Simulation summary

| Crystal | System | Functional | Remark | Bismuth interstitial or interstitialcy migration barrier in the [-101] direction [eV] | Bismuth interstitial or interstitialcy migration barrier in the [1-21] direction [eV] |
|---|---|---|---|---|---|
| Bi diffusion along the Rh(111)/O-terminated α-quartz SiO2(0001) coincidence interface | 13:4 surface unit cells, twist angle 13.9°, in-plane strain in SiO2 of -1.5% and -1.5% | RPBE | the same calculation in r2SCAN missed its lab check; an idealized interface; metastable, as the host can rebuild around the defect; the defect probably lies lower away from the interface; may depend on the cell's width | 2.30 | 2.30 |